According to rev-vdW-DF2, a bilayer of GaSe-type Ga2SSe (S-Ga-Ga-Se from the bottom) on GaSe in AbbA AbbA stacking (stacking order: bottom → top, anions: uppercase, in-plane lattices: strained to match) (remark: not checked against measurements) has a Δφ (electrostatic potential in vacuum, above minus below) of 279.9 mV.
According to r²SCAN+rVV10, the reaction B-O + H2 → B-H + H-O of one molecule with one B-O bond in borosilicate glass with an atomic ratio B:Si = 4:15 (modeled as Si₃₀B₈O₇₂) (one typical site, d(B–O) = 1.36 Å, ∠B–O–Si = 149°, attacked B coordination 3 O, leaving O coordination 1 B + 1 Si) (remark: the glass is a bond-switching model) has a ΔZPE of the pre-reaction complex (vs. free molecule + bare glass) of 0.04 eV, a ZPE correction to the barrier measured from the separated reactants (free gas and empty glass) of 0.13 eV and a ZPE(products) − ZPE(free reactant molecule) − ZPE(empty glass) of 0.26 eV.
According to HISS, V_O near the interface of amorphous SiO₂ deposited on monolayer MoS₂ (d = 4.0 Å from interface 2 into a-SiO₂, local coordination 2 × Si) (remark: one site in one model; one charge is only metastable; the same calculation in HSE06 missed its lab check) has a +2/+1 transition energy above the valence-band top of single-layer MoS₂ of -0.11 eV, a +2/0 transition energy above the valence-band top of single-layer MoS₂ of -0.27 eV and a +1/0 transition energy above the valence-band top of single-layer MoS₂ of -0.42 eV.
At the HSE06 on r²SCAN geometries level, an O atom (of a hydroxyl; neighbours Ga at 2.18 Å (which has 6 O), In at 2.22 Å (5 O), In at 2.45 Å (6 O); H at 0.967 Å; 0.97 Å from the defect) at an O vacancy holding two H (charge +2; as one H on metal and a hydroxyl; the missing O was bonded to 2 In and 1 Ga; nearest metals Ga at 1.9 Å, In at 2.2 Å, In at 2.2 Å, In at 3.4 Å and In at 3.7 Å) in amorphous In-Ga oxide (In:Ga = 2:1) (remark: such values missed their lab check; a learned potential made the glass) shows a C_Q(¹⁷O) of -6.47 MHz and an asymmetry parameter η of the electric field gradient tensor of 0.52.
At the RPBE ΔSCF on r²SCAN+rVV10 geometries level, a surface N atom (bonded to 2 Ta, and to C of the adsorbate; 0.8 Å above the adsorbate-free surface's top heavy atom) beside reacted CF (split into C (on N and Ta) and F (on Ta)) on distorted cubic TaN(100) without adsorbates (surface coverage 0.65 nm⁻²) (remark: its lab check passed, but had no case like this; the thin slab distorts; the surface is metastable, as it has a lower form; the slab is probably too thin, so it may be 0.4 eV off; other products may be lower) shows a N 1s BE (vs. EF, one-point calibration to experiment) of 397.32 eV and a N 1s binding energy shift relative to the substrate peak of -1.13 eV.
According to DD-r²SCAN, Hf on Ga's site next to N on O's site in β-Ga2O3 [C2/m] (in its lowest form at each charge) (remark: the pair may not be bound; not checked against measurements) has a lowest principal value of the elastic dipole tensor for q = +2, EF = E_VBM (positive = expansive) of 1.2 eV, a median eigenvalue of Pij for q = +2 and EF = Ev (positive = lattice expansion) of 16.2 eV and a highest elastic dipole principal value for the defect with charge +2, Fermi level at the top of the valence band (expansion positive) of 19.4 eV.
At the LAK on r²SCAN+rVV10 geometries level, hexagonal 2H-WS₂ (P63/mmc) with W sites 4.17% occupied by Fe (7.7×10²⁰ dopants/cm³) (bulk layered crystal, neutral dopants (q = 0) in a periodic array, cell vectors fixed at the undoped r2SCAN+rVV10 lattice, site symmetry -6m2, no spin-orbit interaction) (remark: not checked against measurements; another form is close in energy, and other methods may prefer it; the valence band edge is ill-defined) shows a mean energy of the majority-spin Fe d level in the valence band relative to the VBM of -0.48 eV, a bottom of the majority-spin Fe d level in the valence band (above the valence band edge) of -0.52 eV, an upper edge of the majority-spin Fe d band in the valence band, relative to the VBM of -0.42 eV, a filling of the majority-spin Fe d level in the valence band of 100 % and a share on Fe of the majority-spin Fe d level in the valence band of 27 %.
According to PBEsol ΔSCF on r²SCAN+rVV10 geometries, an N atom (bonded to 2 C and Si) of intact adsorbed SiH(NMe2)3 on bare, unpassivated (101) surface of the anatase polymorph of TiO₂ (surface coverage 0.86 nm⁻²) (remark: not checked against measurements; at best metastable, as a reacted form is lower) has a N 1s core-electron binding energy shift (ΔCEBE) from N attached to 2 C and one Si in gaseous (Me2N)3SiH of 0.56 eV.
At the harmonic transition-state theory on RPBE//rev-vdW-DF2 level, the reaction SiHCl3* → SiCl3* + H* on Si-terminated CoSi2(111) precovered with 0.7 iPr-dad per nm² (1.49 nm² cell, iPr-dad: 1,4-diisopropyl-1,4-diazabutadiene) (remark: DFT didn't follow the whole path; may be too fast, as any rise to the separated fragments isn't counted) shows a log10 of the reactive sticking coefficient at 300 °C, neglecting site blocking by the layer of -11.9.
According to r²SCAN on HSE06 geometries, N on Ge's site next to a vacancy of Ge in diamond-cubic Ge [Fd-3m] (at the measured lattice, charge 0, spin 1/2, about Cs symmetry, nucleus: Ge with 4 Ge at 2.45 to 2.47 Å, 2.47 Å from the atom with the most spin, mean of 2 alike) (remark: probably depends on the cell's size; sensitive to the k-mesh; rough, as it's sensitive to the k-mesh; the isotropic part lacks core polarization) has a ⁷³Ge isotropic HF parameter a of -7.52 MHz and an anisotropic ⁷³Ge hyperfine coupling constant b (A∥ = a + 2b) of -2.29 MHz.
At the r²SCAN+rVV10//rev-vdW-DF2 level, COOH adsorbed on Ir(211) precovered with 1.6 (MeCp) per nm² (1.82 nm² cell) (remark: the same calculation in rev-vdW-DF2 missed its lab check on clean surfaces) shows a formation energy relative to H₂O(g), CH₄(g) and H₂(g) of 0.64 eV.
At the RPBE//rev-vdW-DF2 level, N2H4 adsorbed on Ru(0001) precovered with 1.9 chd per nm² (1.59 nm² cell, chd: 1,3-cyclohexadiene) (remark: the same calculation in rev-vdW-DF2 missed its lab check on clean surfaces) shows a ΔE_ads (negative for stable adsorption) of -0.21 eV.
At the PBEsol on HSE06 geometries level, Cr on Ge's site in rutile GeO2 [P42/mnm] (charge -1, spin 3/2, about D2h symmetry, nucleus: Ge with 6 O at 1.86 to 1.94 Å, 3.41 Å from the atom with the most spin, mean of 4 alike) (remark: the isotropic part lacks core polarization) shows a ⁷³Ge isotropic HF parameter a of -2.70 MHz and an anisotropic ⁷³Ge hyperfine coupling constant b (A∥ = a + 2b) of -0.10 MHz.
According to r²SCAN+rVV10, polar orthorhombic (Pca21) Hf0.5Zr0.5O2 with N on 3.12% of the anion sites and compensating vacancies on 1.56% of the O sites (clamped to the polar phase's (111) plane at -2% biaxial strain, in its own lowest orientation, one quasi-random Hf16Zr16O61N2 cell) has a N effective coordination number of 3.9 and an average first-shell bond length of N of 2.123 Å.
At the PBEsol with a finer k-mesh on r²SCAN+rVV10 geometries level, a ferroelectric Pca2_1 HfO₂(111) film sandwiched between Ru(0001) electrodes under short-circuit conditions (6 cation planes thick, hcp Ru strained to fit the film, abrupt single-domain model, polarization counted from cubic fluorite, with 1/2 O removed and 1/2 F added for each outermost cation at its top interface) (remark: not checked against measurements) shows an energy per unit area for upward polarization relative to downward of -0.08 J m⁻².
At the r²SCAN ΔSCF on HSE06 geometries level, an O atom (bonded to 2 Si at 1.64 to 1.65 Å with an angle of 153°; 3.9 Å from the defect's centre; 0.3 Å into the Si from the interface) at a Si dangling bond (backed by three Si, a model of the Pb1 centre) with added S (charge 0; spin moment 1 μB; 0.3 Å into the Si from the interface) in a stack of SiO₂/Si(001) interface (remark: atoms' shifts narrowly missed their lab check; one small model of the interface; the mean of any spin-split line; includes this model's interface dipole) shows a core-level shift (CLS) of O 1s from its mean binding energy inside the pristine (defect-free) amorphous SiO₂ of -1.38 eV.